## NaSrB₁₂ (Fm3̄m, cubic)
a learned potential, on slabs that it relaxed and DFT didn't results
⟨γ⟩_Wulff (MLIP-relaxed slabs, not DFT-relaxed): 2.04 J m-2
Wulff area fraction of the main facet family from slabs relaxed with a machine-learning potential but not with DFT: 64 %
Wulff shape flatness (MLIP-relaxed slabs, no DFT relaxation): 1
Wulff shape elongation (MLIP-relaxed slabs, no DFT relaxation): 1
sphericity Ψ of the Wulff construction from slabs optimized with a machine-learned interatomic potential and not with DFT: 0.94

## ilmenite-type ZnTiO₃
a learned potential, on slabs that it relaxed and DFT didn't results
⟨γ⟩_Wulff (MLIP-relaxed slabs, not DFT-relaxed): 1.18 J m-2
Wulff area fraction of the main facet family from slabs relaxed with a machine-learning potential but not with DFT: 30 %
Wulff shape flatness (MLIP-relaxed slabs, no DFT relaxation): 1.63
Wulff shape elongation (MLIP-relaxed slabs, no DFT relaxation): 1
sphericity Ψ of the Wulff construction from slabs optimized with a machine-learned interatomic potential and not with DFT: 0.92